Within PBEsol, Sr5Ag in P4/mmm (+1% biaxial strain in the (100) plane) is found to have an average volume per atom of 44.1 Å^3/atom.
ReWMo2Se8 in Imm2 was studied in rev-vdW-DF2, where its average volume per atom equals 20.5 Å^3/atom.
CaHfNb2O8 in I-4m2 was studied in SCAN+rVV10, where its optical absorption threshold at 10 per micron equals 4.869 eV, its reflectance at 589 nm equals 13.29 %, its refractive index at 589 nm equals 2.147, its Im(ñ) at 589 nm equals 0.000, its refractive index at 193 nm equals 2.448 and its Im(ñ) at 193 nm equals 0.948.
HfFe2Ge in Fm-3m was studied in vdW-DF, where its average volume per atom equals 14.0 Å^3/atom.
Within HSE06, MnRu4Pb3 in I4/mmm ((001)-plane biaxial strain: -0.8%) is found to have a calculated bandgap energy of 0.00 eV.
L10 CoPt (+1% strain applied along the [001] axis) was studied in PET-OMat-S (machine-learned potential), where its energy relative to the unstrained structure equals 0.734 meV atom⁻¹ and its axial stress under uniaxial loading (tensile positive) equals 1.773 GPa.
Within r2SCAN, La4Bi3Te in Cmmm is found to have a density of states within about 0.4 eV of the Fermi energy of 0.342 states/eV per atom and a configurational energy (I4/mmm ordering taken as zero) of 1.578 meV atom⁻¹.
Within r2SCAN, Ba2Bi2O5 in P21/c (at 1.5 GPa) is found to have a longest O bond length in the first coordination shell of 2.262 angstrom and a volume strain εV of -3.063 %.
Within vdW-DF2, NbFe2Si in Fm-3m is found to have an average volume per atom of 13.2 Å^3/atom.
Ba2SrTa2O8 in R-3m was studied in r2SCAN, where its electron effective mass m* equals 0.44 m_0.
Within r2SCAN, Ti6MnCo in I4/mmm (at p = 1.5 GPa) is found to have a volume strain εV of -1.046 %.
Within MACE-MPA-0+D3(BJ) (machine-learned potential), tetradymite-type Bi2Te2Se in R-3m (-0.75% strain applied along the [1-100] axis) is found to have an energy relative to the unstrained structure of 0.235 meV atom⁻¹ and an axial stress under uniaxial loading (tensile positive) of -0.322 GPa.